According to r²SCAN+rVV10, the reaction Ru(tmm)(CO)3 → Ru(tmm)(CO)2* + CO (Ru(tmm)(CO)3 = tricarbonyl(trimethylenemethane)ruthenium) on bare amorphous HfO₂ substrate (1.19 nm² periodic slab model) (remark: one patch of a glass that a learned potential made) has a dTS(Ru–O) of the bond formed in the reaction of 2.65 Å, a Ru–C separation at the saddle point for the bond that breaks of 2.48 Å and a lower bound on the imaginary frequency of the transition state of 178 1/cm. According to r²SCAN+rVV10, the reaction RuO4 → RuO4 (which only trades O with the surface, and is left with no bond to it) on α-cristobalite SiO2(101) with 4.9 Cl per nm² (1.63 nm² cell) has a dTS(Ru–O) of the bond formed in the reaction of 2.04 Å, a dTS(O–Si) of the bond formed in the reaction of 1.67 Å, an O–Si separation at the saddle point for the bond that breaks of 2.55 Å and a lower bound on the imaginary frequency of the transition state of 71 1/cm. According to r²SCAN+rVV10, the reaction Ru(dmbd)(CO)3 → Ru(dmbd)(CO)2* + CO (Ru(dmbd)(CO)3 = tricarbonyl(2,3-dimethylbutadiene)ruthenium) on hydroxylated (0001) face of hexagonal La₂O₃ at an areal OH density of 10.0 nm⁻² (1.20 nm² periodic slab model) (remark: the slab has a lower form; the surface has many forms, and lower ones may exist) has a dTS(Ru–O) of the bond formed in the reaction of 2.81 Å, a Ru–C separation at the saddle point for the bond that breaks of 2.29 Å and a lower bound on the imaginary frequency of the transition state of 158 1/cm.